Simulation summary

Crystal & System & Method & Remark & Result \\
\hline
In-Ga-Zn oxide (amorphous, 4:2:3 metal atomic ratio) & O atom (neighbours Zn at 1.95 Å (which has 5 O), In at 2.04 Å (5 O), In at 2.12 Å (6 O); 2.78 Å from the defect) at an O vacancy (charge 0; the missing O was bonded to 4 In; nearest metals In at 2.2 Å, In at 2.2 Å, In at 2.4 Å, In at 2.4 Å and In at 3.1 Å) & HSE06 on r2SCAN geometries & such values missed their lab check; a learned potential made the glass & C_Q(¹⁷O) 3.78 MHz; η_Q 0.71 \\
β-SiC & - & RPBE//rev-vdW-DF2 & not checked against measurements & Δ_fG at T = 200 °C within the harmonic approximation -0.168 eV per atom; Δ_fG at T = 300 °C within the harmonic approximation -0.164 eV per atom; Δ_fG at T = 400 °C within the harmonic approximation -0.160 eV per atom \\